Q: What does r²SCAN+rVV10 give for a free-standing (111) film of 3 cation layers cut from polar orthorhombic (Pca21) HfO2 (polar axis c, with 1 × (OH⁻ added on the positive face and H⁺ added on the negative face) per 45 Å² cell) (remark: not checked against measurements)?
A: The interlayer separation Δz between cation planes 1 and 2 (plane 1 at the positive polar surface) is 2.954 Å and the interlayer separation Δz between cation planes 2 and 3 (plane 1 at the positive polar surface) is 2.922 Å.

Task: estimate the r²SCAN+rVV10 result for a free-standing (-101) film of 8 cation layers cut from monoclinic (P21/c) ZrO2 (with 3 × (O replaced by 2 F) on each face per 35 Å² cell) (remark: not checked against measurements).
Answer: mean interplanar spacing of cation planes 1 and 2 over both film surfaces, indexed from each surface inwards 2.175 Å, mean interplanar spacing of cation planes 2 and 3 over both film surfaces, indexed from each surface inwards 2.026 Å, mean interplanar spacing of cation planes 3 and 4 over both film surfaces, indexed from each surface inwards 1.965 Å and mean interplanar spacing of cation planes 4 and 5 over both film surfaces, indexed from each surface inwards 1.964 Å

Q: What does r²SCAN+rVV10 give for a free-standing (111) film of 5 cation layers cut from monoclinic (P21/c) Hf0.5Zr0.5O2 (Hf and Zr in alternate planes, with 1 HF taken up on each face per 49 Å² cell) (remark: not checked against measurements)?
A: The mean interplanar spacing of cation planes 1 and 2 over both film surfaces, indexed from each surface inwards is 2.831 Å and the mean interplanar spacing of cation planes 2 and 3 over both film surfaces, indexed from each surface inwards is 2.834 Å.